{"compound": "aqueous [MoO2(C6H4NO2)(OH)(H2O)]", "system": "octahedral, singlet, ligand bound by 1 carboxyl O and 1 ring N; ligand, in any protonation state: picolinate", "method": "ωB97M-V/SMD//B3LYP-D4 with 12 explicit outer waters", "remark": "a structure keeps a stray imaginary mode", "total intrinsic atomic orbital charge on the outer waters [e]": 0.11}
{"compound": "aqueous [Ni(C4H2O4)(H2O)5] complex", "system": "octahedral, triplet, ligand bound by 1 carboxyl O; ligand, in any protonation state: maleate", "method": "ωB97M-V/SMD//B3LYP-D4 with 12 explicit outer waters", "total intrinsic atomic orbital charge on the outer waters [e]": -0.03}